Simulation summary

Calculations on the (011) surface of VIr4Be3 in Pmmn with r2SCAN yield an electron work function of 4.6 eV. Calculations on GaSi3C3N in Cm with r2SCAN yield a net spin moment of 0.0 μB/atom.